DFT results

1. YCoGa$_{5}$ (P4/mmm), Pd at the Co position (PdCo), substituted fraction x = 1/4: PBE lattice parameter along the a axis 4.270 Å, length of lattice vector c 6.847 Å, average distance from the impurity site to the 8 nearest atoms 2.583 Å, relative variation of the volume per atom 2.188 %
2. YScInN$_{3}$ (P3m1): PBEsol lattice parameter along the a axis 3.321 Å, length of lattice vector c 7.946 Å, ρ$_{calc}$ 6.362 g cm⁻³, average nearest-neighbor distance ⟨d$_{NN}$⟩ 2.305 Å, min. internuclear distance 2.249 Å
3. WMo$_{3}$S$_{3}$Se$_{5}$ (P3m1): PBE+D3(BJ) lattice parameter along the a axis 3.227 Å, length of lattice vector c 24.95 Å
4. GeSb$_{2}$Se$_{2}$Te$_{2}$ (R3m): rVV10 lattice parameter along the a axis 4.230 Å, length of lattice vector c 40.52 Å
5. In$_{4}$AlN$_{2}$Sb$_{3}$ (Cm), Se at the Sb position (SeSb) (next to 4 In), substituted fraction x = 1/9: PBE lattice parameter along the a axis 7.170 Å, b lattice parameter 4.140 Å, length of lattice vector c 17.74 Å, average distance from the impurity site to the 4 nearest atoms 2.740 Å, relative variation of the volume per atom -0.590 %
6. Sb$_{2}$SeTe$_{2}$, N at the Se position (NSe) (6-fold site) in a sheet, substituted fraction x = 1/4: LDA lattice parameter along the a axis 4.035 Å, b lattice parameter 7.223 Å, vertical height h between the lowest and highest atoms 7.308 Å, average distance from the impurity site to the 6 nearest atoms 2.823 Å, per-atom area change ΔA/A$_{0}$ -1.258 %
7. MgCd$_{3}$S$_{4}$ (Amm2), In at the Cd position (InCd) (site 2 of 2), with 8.33% indium: PBE lattice parameter along the a axis 4.177 Å, b lattice parameter 8.331 Å, length of lattice vector c 11.77 Å, average distance from the impurity site to the 4 nearest atoms 2.577 Å, relative variation of the volume per atom 1.179 %
8. scheelite-type zirconium orthosilicate, In at the Zr position (InZr), with 25% indium: PBE lattice parameter along the a axis 4.779 Å, length of lattice vector c 10.77 Å, average distance from the impurity site to the 8 nearest atoms 2.293 Å, relative variation of the volume per atom 1.736 %
9. RuNiCu2Al4 (Cmmm): PBE lattice parameter along the a axis 5.874 Å, b lattice parameter 8.454 Å, length of lattice vector c 4.207 Å
10. HfZrN$_{2}$ (P3m1), Ta at the Zr position (TaZr) (site 3 of 4), with 25% tantalum: PBE lattice parameter along the a axis 3.142 Å, length of lattice vector c 21.93 Å, average distance from the impurity site to the 6 nearest atoms 2.239 Å, relative variation of the volume per atom -1.642 %
11. Fe$_{3}$CoPdNi (Amm2): PBEsol lattice parameter along the a axis 3.565 Å, b lattice parameter 3.639 Å, length of lattice vector c 10.75 Å, ρ$_{calc}$ 9.326 g cm⁻³, average nearest-neighbor distance ⟨d$_{NN}$⟩ 2.484 Å, min. internuclear distance 2.443 Å
12. zinc blende beryllium selenide: PBE lattice parameter along the a axis 5.181 Å, ρ$_{calc}$ 4.201 g cm⁻³, average nearest-neighbor distance ⟨d$_{NN}$⟩ 2.244 Å, mean Se–neighbor distance (4 nearest neighbors) 2.244 Å; vs measured: a = 5.139 Å (sphalerite, 298 K), density 4.315 g/cm³ (sphalerite)